First-principles data

Crystal; Theory; Rh-S distance (new bond in the first product) [Å]; Rh-S Mayer bond order (new bond in the first product); Hirshfeld charge on the Rh in the first product [e]; H-C distance (new bond in the second product) [Å]; H-C Mayer bond order (new bond in the second product)
the gas-phase protolysis Rh(CH2CHCH2)3 + CH3SH → Rh(CH2CHCH2)2(CH3S) + CH3CHCH2; ωB97X-D3(BJ); 2.31; 0.93; 0.32; 1.10; 0.96